Calculated properties

We ran DFT (PBEsol) on diffusion of Nb-site Ru via Nb vacancies in Nb (path: the lowest for long-range travel) (remark: this method makes the host too soft in shear; a loosely converged saddle; an unconfirmed saddle; this method missed its lab check) and found that its rate of change of the diffusion barrier with equibiaxial tensile strain in the (110) plane, lowest value over orientations is -44 meV/%, its strain derivative of the migration barrier for biaxial strain in the (110) plane (tensile positive), maximum over orientations is 34 meV/% and its strain derivative of the migration barrier for uniaxial stress along [100] (tensile strain positive) is -3 meV/%.